Task: estimate the PBEsol on HSE06 geometries result for an Al dopant on a Hf site complexed with a C dopant on an O site in HZO (space group #7) (polar orthorhombic phase, Hf and Zr in alternate (001) planes, charge 0, spin 1/2, on the O site with 2 Hf and 1 Zr at a mean 2.11 Å, about C1 symmetry, nucleus: Zr with 7 O at 2.09 to 2.26 Å, 3.15 Å from the atom with the most spin) (remark: the isotropic part is numerically unsure by about 3 MHz; the isotropic part lacks core polarization).
Answer: isotropic ⁹¹Zr hyperfine coupling a -15.3 MHz